compound; case; functional; remark; result
sublimation Cu4(hmds)4(s) → Cu4(hmds)4(g); P2/c phase, molecular solid, 2 formula units in each primitive cell; rev-vdW-DF2; "this method missed its lab check on differences between like compounds; this functional's sublimation energies depend on the pseudopotentials"; "electronic sublimation energy (no vibrational corrections) 185.1 kJ mol⁻¹; latent heat of sublimation at 298 K, estimated by subtracting 2RT from the static energy 180.2 kJ mol⁻¹; intermolecular cohesive energy (molecules fixed in their crystal conformation) 191.4 kJ mol⁻¹; negative of the intramolecular strain energy in the crystal -6.3 kJ mol⁻¹"
solid In(dmap)2(Me); molecular crystal, SG P-1, 2 f.u./primitive cell, hypothetical packing modeled on the Ga analog; PBE0-D4//rev-vdW-DF2; the same calculation in rev-vdW-DF2 missed its lab check on differences between like compounds; "electronic sublimation energy (no vibrational corrections) 94.8 kJ mol⁻¹; latent heat of sublimation at 298 K, estimated by subtracting 2RT from the static energy 89.9 kJ mol⁻¹; D4 contribution to ΔE_sub (static) 98.1 kJ mol⁻¹"